Simulation summary

crystal & symmetry & theory & result \\
\hline
Zr$_6$Pd$_2$Au & I4/mmm & DFT (r2SCAN) & mass density 8.66 g/cm3; ΔE vs. competing phases 2 meV per atom; cohesive energy per atom 5.56 eV per atom; N(E$_F$) 0.56 per eV per atom \\
RaPdSi & P2$_1$/c & DFT (r2SCAN) & mass density 7.28 g/cm3; ΔE vs. competing phases 32 meV per atom; cohesive energy per atom 4.07 eV per atom; N(E$_F$) 0.39 per eV per atom \\
NaCu$_5$S$_3$ & C2/c & DFT (r2SCAN) & mass density 4.91 g/cm3; ΔE vs. competing phases 27 meV per atom; cohesive energy per atom 3.69 eV per atom; N(E$_F$) 0.07 per eV per atom \\
Mg3MoO4(SO4)2 & I41/amd & DFT (r2SCAN) & mass density 3.57 g/cm3; ΔE vs. competing phases 110 meV per atom; cohesive energy per atom 4.96 eV per atom \\
D019 Fe$_3$Sn & P6$_3$/mmc & DFT (r2SCAN) & mass density 8.39 g/cm3; ΔE vs. competing phases 68 meV per atom; cohesive energy per atom 4.23 eV per atom; N(E$_F$) 0.55 per eV per atom \\
Al$_2$Te$_2$S & Cc & r2SCAN+rVV10 & mass density 3.92 g/cm3; ΔE vs. competing phases 42 meV per atom; cohesive energy per atom 3.84 eV per atom \\
YV$_{31}$C$_{31}$H & C2/m & DFT (r2SCAN) & mass density 5.82 g/cm3; cohesive energy per atom 6.56 eV per atom; N(E$_F$) 0.51 per eV per atom \\
BaCa(O2)2 & P21/c & DFT (r2SCAN) & mass density 4.45 g/cm3; ΔE vs. competing phases 76 meV per atom; cohesive energy per atom 4.63 eV per atom \\
Ac$_2$C$_2$N & I4$_1$/amd & r2SCAN+rVV10 & mass density 8.27 g/cm3; cohesive energy per atom 6.23 eV per atom; N(E$_F$) 0.243 per eV per atom \\
YMnSi & P4/nmm & DFT (r2SCAN) & mass density 4.92 g/cm3; ΔE vs. competing phases -16 meV per atom; cohesive energy per atom 4.68 eV per atom; N(E$_F$) 0.37 per eV per atom \\
MnTiO$_4$ & P4/m & r2SCAN+U & mass density 3.81 g/cm3; ΔE vs. competing phases 52 meV per atom \\
BeZn2Si3As6 & Fdd2 & DFT (r2SCAN) & mass density 4.53 g/cm3; ΔE vs. competing phases 8 meV per atom; cohesive energy per atom 3.44 eV per atom \\
DyY$_3$S$_6$ & P2$_1$/m & r2SCAN+rVV10 & mass density 4.84 g/cm3; ΔE vs. competing phases 6 meV per atom \\
Zr$_2$Si$_2$SbTe & P4/nmm & DFT (r2SCAN) & mass density 6.25 g/cm3; ΔE vs. competing phases 8 meV per atom; cohesive energy per atom 5.02 eV per atom; N(E$_F$) 0.21 per eV per atom \\
K$_3$PtO$_4$ & C2/m & DFT (r2SCAN) & mass density 4.01 g/cm3; ΔE vs. competing phases 77 meV per atom; cohesive energy per atom 3.61 eV per atom \\
Yb6Nb13C18 & R-3 & DFT (LDA) & mass density 9.41 g/cm3; ΔE vs. competing phases -17 meV per atom; N(E$_F$) 0.38 per eV per atom \\